First-principles data

At the G0W0@ωB97X-D3(BJ)//ωB97X-D3(BJ) level, gaseous ZnMe(CH2SiMe3) (name: methyl(trimethylsilylmethyl)zinc) (remark: not checked against measurements) shows a vertical ionization energy from occupied level 8 (counted from the HOMO, degenerate levels as one) of 14.3 eV, a vertical ionization energy from occupied level 9 (counted from the HOMO, degenerate levels as one) of 15.3 eV, a vertical ionization energy from occupied level 10 (counted from the HOMO, degenerate levels as one) of 16.5 eV, a vertical ionization energy from occupied level 11 (counted from the HOMO, degenerate levels as one) of 16.6 eV, a vertical ionization energy from occupied level 12 (counted from the HOMO, degenerate levels as one) of 21.0 eV and a vertical ionization energy from occupied level 13 (counted from the HOMO, degenerate levels as one) of 21.6 eV.

According to G0W0@ωB97X-D3(BJ)//ωB97X-D3(BJ), gaseous SnEtCl (name: chloro(ethyl)tin) (remark: not checked against measurements) has a vertical ionization energy from occupied level 8 (counted from the HOMO, degenerate levels as one) of 15.6 eV, a vertical ionization energy from occupied level 9 (counted from the HOMO, degenerate levels as one) of 20.3 eV, a vertical ionization energy from occupied level 10 (counted from the HOMO, degenerate levels as one) of 24.0 eV and a vertical ionization energy from occupied level 11 (counted from the HOMO, degenerate levels as one) of 24.1 eV.